Simulation summary

gallium replacing silicon at site 1 (surrounded by 1 Ge and 3 Si) in atomic layer 2 of sample 13 of an amorphous Ti0.50(Si,Ge)0.50 contact on Si0.5Ge0.5 was studied in r2SCAN (our DFT code, on VASP's structure), where its segregation energy with respect to a bulk site equals -0.04 eV and its change in electron Schottky barrier height equals 0.160 eV.
substitutional As on Ge site 6 (7 Ti, 1 Ge and 1 Si neighbors) in the amorphous Ti0.50(Si,Ge)0.50 contact film on Si0.5Ge0.5 (sample 4) was studied in r2SCAN (VASP, unrelaxed, k points: 2), where its segregation energy with respect to a bulk site equals -1.15 eV and its change in electron Schottky barrier height equals 0.000 eV.
Within r2SCAN (VASP, relaxed, k points: 4, spin orbit: False), silicon contacted by amorphous Ti0.50Si0.50 (sample 14) with Sb in place of Si at site 1 of plane 5 (4 neighboring Si atoms) is found to have a segregation energy with respect to a bulk site of -0.19 eV, a change in electron Schottky barrier height of -0.468 eV and a change in volume relative to the undoped structure of -3.90 Å^3.
silicon contacted by amorphous Ti0.50Si0.50 (sample 14) with P in place of Si at site 4 of plane 3 (4 neighboring Si atoms) was studied in r2SCAN (VASP, unrelaxed), where its segregation energy with respect to a bulk site equals -0.51 eV and its change in electron Schottky barrier height equals -0.249 eV.
B at void site 2 (no neighbors) in the film of an a-Ti0.50(Si,Ge)0.50/Si0.5Ge0.5 contact (sample 3) was studied in r2SCAN (our DFT code, unrelaxed), where its segregation energy with respect to a bulk site equals 1.08 eV and its change in electron Schottky barrier height equals 0.094 eV.
silicon contacted by amorphous Ti0.50Si0.50 (sample 23) with B in place of Si at site 1 of plane 4 (4 neighboring Si atoms) was studied in r2SCAN (our DFT code, on VASP's structure), where its segregation energy with respect to a bulk site equals -0.43 eV and its change in electron Schottky barrier height equals 0.620 eV.
Within r2SCAN (VASP, unrelaxed, k points: 4), aluminum replacing silicon at site 2 (surrounded by 2 Ge and 2 Si) in atomic layer 2 of sample 3 of an amorphous Ti0.50(Si,Ge)0.50 contact on Si0.5Ge0.5 is found to have a segregation energy with respect to a bulk site of -0.38 eV and a change in electron Schottky barrier height of 0.330 eV.
Within HSE06 with spin–orbit coupling, selenium replacing silicon at site 1 (surrounded by 1 Ge and 3 Si) in atomic layer 2 of sample 4 of an amorphous Ti0.33(Si,Ge)0.67 contact on Si0.5Ge0.5 is found to have a segregation energy with respect to a bulk site of -1.45 eV and a change in electron Schottky barrier height of -0.098 eV.
Within HSE06 with spin–orbit coupling, silicon contacted by amorphous Pt0.50Si0.50 (sample 2) with Al in place of Si at site 4 of plane 2 (4 neighboring Si atoms) is found to have a segregation energy with respect to a bulk site of -0.64 eV and a change in electron Schottky barrier height of 0.152 eV.
In for Ge in the film (site 11, with 4 Ti, 2 Ge and 1 Si as neighbours) at a contact of amorphous Ti0.50(Si,Ge)0.50 on Si0.5Ge0.5, wide sample 4 was studied in r2SCAN (VASP, relaxed, k points: 3, spin orbit: False), where its segregation energy with respect to a bulk site equals -0.89 eV, its change in electron Schottky barrier height equals 0.01 eV and its change in volume relative to the undoped structure equals 6.26 Å^3.
In for Si in the film (site 10, with 4 Ti and 3 Si as neighbours) at a contact of amorphous Ti0.50Si0.50 on Si, wide sample 10 was studied in r2SCAN (our DFT code, unrelaxed, k points: 3, spin orbit: False), where its segregation energy with respect to a bulk site equals -1.53 eV and its change in electron Schottky barrier height equals 0.012 eV.
Sn_Si at the a-Ti0.50Si0.50/Si contact (sample 1, plane 1, site 4, neighbours: 4 Ti, 3 Si) was studied in HSE06 with spin–orbit coupling, where its segregation energy with respect to a bulk site equals -0.26 eV and its change in electron Schottky barrier height equals 0.03 eV.
P for Si in plane 1 (site 1, with 2 Ti, 1 Ge and 3 Si as neighbours) at a contact of amorphous Ti0.50(Si,Ge)0.50 on Si0.5Ge0.5, sample 4 was studied in r2SCAN (our DFT code, on VASP's structure), where its segregation energy with respect to a bulk site equals -0.83 eV and its change in electron Schottky barrier height equals -0.063 eV.
Within HSE06 (VASP, unrelaxed), Ga for Si in plane 5 (site 3, with 4 Si as neighbours) at a contact of amorphous Ti0.50Si0.50 on Si, wide sample 3 is found to have a segregation energy with respect to a bulk site of -0.96 eV and a change in electron Schottky barrier height of 0.456 eV.
silicon contacted by amorphous Ti0.50Si0.50 (sample 3) with As in place of Si at site 1 of plane 4 (4 neighboring Si atoms) was studied in r2SCAN (our DFT code, on VASP's structure), where its segregation energy with respect to a bulk site equals -0.05 eV and its change in electron Schottky barrier height equals -0.287 eV.
Within r2SCAN (VASP, relaxed), a-Zr0.50Si0.50/Si contact sample 2 with interstitial Sb in the film (site 2, neighbors: 4 Zr, 5 Si) is found to have a segregation energy with respect to a bulk site of -1.14 eV, a change in electron Schottky barrier height of -0.004 eV and a change in volume relative to the undoped structure of 19.5 Å^3.
Within HSE06 (VASP, unrelaxed, k points: 2, spin orbit: False), substitutional Sb on the Si site (site 1, 4 Ti and 3 Ge neighbors) in the amorphous Ti0.62(Si,Ge)0.38 contact film on Si0.5Ge0.5 (sample 3) is found to have a segregation energy with respect to a bulk site of -0.93 eV and a change in electron Schottky barrier height of -0.079 eV.
Within r2SCAN (our DFT code, on VASP's structure, k points: 4), a-Co0.50Si0.50/Si contact sample 1 with interstitial B in the film (site 1, neighbors: 1 Co, 3 Si) is found to have a segregation energy with respect to a bulk site of -0.78 eV and a change in electron Schottky barrier height of 0.01 eV.